rutile GeO2 (P42/mnm) with W on 2.08% of the Ge sites (7.5×10²⁰ cm⁻³), periodic array of neutral dopants, at the undoped r2SCAN lattice, site symmetry mmm, no spin-orbit coupling | r2SCAN (remark: not checked against measurements; another form is close in energy, and other methods may prefer it; dopant states pin the Fermi level, so the carrier count is an estimate) | dopant scattering potential for electrons (rms matrix element times cell volume, between states 0.62 Å⁻¹ apart and 1.07 eV from the band edge): 28 eV Å³
amorphous mixed oxide of indium, gallium and zinc in the atomic proportions 1:3:6, Ga atom (bonded to 4 O; 3.75 Å from the defect) at interstitial H (charge -1; as a hydroxyl; nearest metals Zn at 2.4 Å, Ga at 2.4 Å, Ga at 2.6 Å, Ga at 2.8 Å and Zn at 3.1 Å) | r2SCAN (remark: such values missed their lab check; a learned potential made the glass; metals trap two of the electrons, and in HSE06 such forms are almost never as stable as charge +1) | quadrupole coupling C_Q of ⁷¹Ga: -14.0 MHz | field-gradient asymmetry η: 0.69